Computed values

formula; symmetry; method; remark; result; observed
Ni2CrTaO6; R3; PET-OMat-S (machine-learned potential); -; "shear modulus (Hill average) 94.59 GPa; Young's modulus (Hill average) 242.7 GPa; elastic constant C11 309.5 GPa; elastic constant C12 128.8 GPa; elastic constant C13 129.9 GPa; elastic constant C33 283.9 GPa"; -
HfVSi; P-62m; PET-OMat-S (machine-learned potential); -; "shear modulus (Hill average) 81.00 GPa; Young's modulus (Hill average) 208.2 GPa; elastic constant C11 254.9 GPa; elastic constant C12 109.0 GPa; elastic constant C13 126.3 GPa; elastic constant C33 219.1 GPa"; -
PtPd3Ni4; I4/mmm; EAM (force field); -; "shear modulus (Hill average) 53.08 GPa; Young's modulus (Hill average) 144.2 GPa; elastic constant C11 214.4 GPa; elastic constant C12 141.0 GPa; elastic constant C13 154.1 GPa; elastic constant C33 201.5 GPa"; -
Fe4Co2PdNi; Amm2; EAM (force field); doubtful: it relaxed to a cell whose proportions differ from the given one's by over 8%; "shear modulus (Hill average) 60.21 GPa; Young's modulus (Hill average) 161.8 GPa; Poisson's ratio (Hill average) 0.344; longitudinal speed of sound in a polycrystal 5.344 km/s; transverse speed of sound in a polycrystal 2.607 km/s; elastic Debye temperature 382.3 K"; -
Ta2P; Pnma; PET-OMat-S (machine-learned potential); -; "shear modulus (Hill average) 89.38 GPa; Young's modulus (Hill average) 234.0 GPa; Poisson's ratio (Hill average) 0.309; longitudinal speed of sound in a polycrystal 4.861 km/s; transverse speed of sound in a polycrystal 2.557 km/s; elastic Debye temperature 338.5 K"; -
ordered In0.25Ga0.75Sb0.25As0.75; P1; r²SCAN; -; "shear modulus (Hill average) 37.89 GPa; Young's modulus (Hill average) 94.52 GPa; Poisson's ratio (Hill average) 0.247; Vickers hardness (empirical estimate) 5.721 GPa; longitudinal speed of sound in a polycrystal 4.558 km/s"; -
Pt3Mg7; Im-3m; MACE-MPA-0 (machine-learned potential); -; "shear modulus (Hill average) 21.72 GPa; Young's modulus (Hill average) 58.68 GPa; elastic constant C11 94.30 GPa; elastic constant C12 51.08 GPa; elastic constant C44 21.80 GPa; Poisson's ratio (Hill average) 0.351"; -
W2TiVO8; Cmmm; PET-OMat-S (machine-learned potential); "not the ground state; doubtful: it relaxed to a cell whose proportions differ from the given one's by over 8%"; "shear modulus (Hill average) 91.26 GPa; Young's modulus (Hill average) 237.0 GPa; Poisson's ratio (Hill average) 0.299; longitudinal speed of sound in a polycrystal 6.666 km/s; transverse speed of sound in a polycrystal 3.572 km/s; elastic Debye temperature 526.2 K"; -
GaVO4; C2/m; PET-OMat-S (machine-learned potential); -; "shear modulus (Hill average) 51.19 GPa; Young's modulus (Hill average) 135.4 GPa; Poisson's ratio (Hill average) 0.323; longitudinal speed of sound in a polycrystal 6.742 km/s; transverse speed of sound in a polycrystal 3.449 km/s; elastic Debye temperature 504.2 K"; -
ordered Ga0.5Al0.5Sb; Cm; MACE-MPA-0 (machine-learned potential); -; "shear modulus (Hill average) 25.70 GPa; Young's modulus (Hill average) 66.03 GPa; Poisson's ratio (Hill average) 0.284; Vickers hardness (empirical estimate) 3.881 GPa; longitudinal speed of sound in a polycrystal 4.243 km/s; transverse speed of sound in a polycrystal 2.329 km/s"; Ga0.5Al0.5Sb (alloy, F-43m): Knoop hardness = 335 kgf/mm² (polycrystal)
FeRh4ZnIn2; P4/mmm; MACE-MPA-0 (machine-learned potential); -; "shear modulus (Hill average) 56.44 GPa; Young's modulus (Hill average) 151.8 GPa; elastic constant C11 261.3 GPa; elastic constant C12 82.91 GPa; elastic constant C13 144.2 GPa; elastic constant C33 199.2 GPa"; -
Hg3PbTe4; P-43m; r²SCAN; -; "shear modulus (Hill average) 3.23 GPa; Young's modulus (Hill average) 9.41 GPa; elastic constant C11 41.73 GPa; elastic constant C12 31.84 GPa; elastic constant C44 2.41 GPa; Poisson's ratio (Hill average) 0.455"; -
VAu3; Pm-3m; PET-OMat-S (machine-learned potential); -; "shear modulus (Hill average) 11.89 GPa; Young's modulus (Hill average) 34.54 GPa; elastic constant C11 129.8 GPa; elastic constant C12 116.2 GPa; elastic constant C44 17.29 GPa; Poisson's ratio (Hill average) 0.452"; -
ZnIn4As4S; R3m; PET-OMAD-S (machine-learned potential); -; "shear modulus (Hill average) 24.08 GPa; Young's modulus (Hill average) 62.98 GPa; elastic constant C11 91.33 GPa; elastic constant C12 38.48 GPa; elastic constant C13 32.44 GPa; elastic constant C33 101.8 GPa"; -
MgCo2Ge; P4/mmm; MACE-MPA-0 (machine-learned potential); -; "shear modulus (Hill average) 73.52 GPa; Young's modulus (Hill average) 188.1 GPa; elastic constant C11 252.9 GPa; elastic constant C12 82.13 GPa; elastic constant C13 108.0 GPa; elastic constant C33 182.9 GPa"; -
CdPbAs2; I-42d; PET-MAD-S 1.6 (machine-learned potential); -; "shear modulus (Hill average) 19.51 GPa; Young's modulus (Hill average) 51.76 GPa; elastic constant C11 65.09 GPa; elastic constant C12 42.01 GPa; elastic constant C13 41.74 GPa; elastic constant C33 66.15 GPa"; -